{"formula": "germanium monohydride", "case": "neutral point defect V_{Ge} in a sheet, 36-atom cell", "xc": "rSCAN", "conduction band minimum below the vacuum level [eV]": 4.72}
{"formula": "alpha-quartz silicon(IV) oxide", "case": "(0001)-oriented surface, 9.1 Å film", "xc": "GGA-PBEsol", "conduction band minimum below the vacuum level [eV]": 4.66, "expt.": "SiO2 (phase not stated): electron affinity 0.9 eV"}